Computed values

RPBE predicts that cubic Zn3O4 (No. 227) (+1.2% equibiaxial strain in (111)) has a DOS near EF (about ±0.4 eV) of 0.877 states/eV per atom, an elastic strain energy of 2.087 meV/atom and a mean biaxial stress (tension positive) of 2.190 GPa.